Simulation summary

According to PBE, cadmium germanium nitride [P3m1, trigonal] has a length of lattice vector a of 3.327 Å, a unit-cell edge length c of 5.825 Å, a ρ of 6.337 g/cm³ and a nearest-neighbor distance averaged over all atoms of 1.950 Å.